{"formula": "tetragonal CdHgS2", "sg": "P-4m2, #115", "xc": "DFT-PBE", "ΔEf [eV per atom]": -0.38}
{"formula": "tetragonal NbZrO4", "sg": "P-4m2, #115", "xc": "MACE-MPA-0 (machine-learned potential)", "elastic stiffness c11 [GPa]": 314.8, "elastic stiffness c12 [GPa]": 225.0, "elastic stiffness c13 [GPa]": 83.61, "elastic stiffness c33 [GPa]": 280.6, "elastic stiffness c44 [GPa]": -36.57}
{"formula": "rhombohedral PbB2GeO6", "sg": "R-3, #148", "xc": "DFT-PBEsol", "calculated electronic band gap [eV]": 3.40}
{"formula": "Au", "xc": "DFT-r2SCAN", "near-Fermi-level density of states (DOS, window half-width ≈ 0.2 eV) [states/eV per atom]": 0.271, "mean magnitude of the group velocity on the Fermi surface [10⁵ m/s]": 14.26}
{"formula": "monoclinic Sn2GeSiO8", "sg": "C2, #5", "case": "-1.5% [100] uniaxial strain", "xc": "HSE06@PBE", "calculated electronic band gap [eV]": 4.39}
{"formula": "orthorhombic HfTiO4", "sg": "Pmmn, #59", "case": "using the HfZrO4 cell parameters", "observed": "HfTiO4 (orthorhombic, Pbcn): optical gap 3.42 eV (film, annealed, indirect allowed transition, XPS Hf:Ti 0.38:0.62, optical absorption)", "xc": "DFT-HSE06", "calculated electronic band gap [eV]": 3.37}
{"formula": "orthorhombic FeCoB", "sg": "Pbcm, #57", "case": "+1.5% [001] uniaxial strain", "xc": "revPBE", "magnetic moment [μB/atom]": 1.05}
{"formula": "tetragonal Sc2TaVO8", "sg": "I-4, #82", "case": "(001)-plane biaxial strain: +3%", "xc": "DFT-PBEsol", "cell volume per atom [Å³ per atom]": 11.0}
{"formula": "trigonal CdZn5S5Se", "sg": "P3m1, #156", "case": "(11-20)-plane biaxial strain: +2%", "xc": "HSE06@PBE", "calculated electronic band gap [eV]": 1.94}
{"formula": "monoclinic GeSi2C2Sn", "sg": "Cm, #8", "case": "(100)-plane biaxial strain: +1.5%", "xc": "PET-OMat-S (machine-learned potential)", "strain energy Es [meV per atom]": 5.541, "average in-plane normal stress (+ tensile, − compressive) [GPa]": 3.755}
{"formula": "α-NaCoO2", "xc": "PBE+U", "cell volume per atom [Å³ per atom]": 9.7}
{"formula": "MgNbMo2", "sg": "P2/m", "xc": "PET-MAD-S 1.6 (machine-learned potential)", "cell volume per atom [Å³ per atom]": 16.8}
{"formula": "orthorhombic Mo2RhPt", "sg": "Pmm2, #25", "xc": "MACE-MPA-0 (machine-learned potential)", "cell volume per atom [Å³ per atom]": 15.0}
{"formula": "4H-Ge", "sg": "P63/mmc", "case": "-4.5% biaxial strain in the (0001) plane", "observed": "unstrained Ge (diamond, Fd-3m): highest zone-centre phonon 300.7 cm⁻¹ (single crystal, 298 K, Raman scattering)", "xc": "DFT-PBEsol", "remark": "without LO-TO splitting", "maximum zone-center phonon frequency (no LO-TO splitting) [cm-1]": 306}
{"formula": "hexagonal Pt6SnGeSi", "sg": "P-6, #174", "xc": "DFT-r2SCAN", "remark": "doubtful: it includes the strain energy of another functional's geometry", "ΔEf [eV per atom]": -0.44}
{"formula": "tetragonal CsRbPb2I6", "sg": "P4/mmm, #123", "case": "P = 4.5 GPa", "xc": "PET-MAD-S 1.6 (machine-learned potential)", "cell volume per atom [Å³ per atom]": 42.3}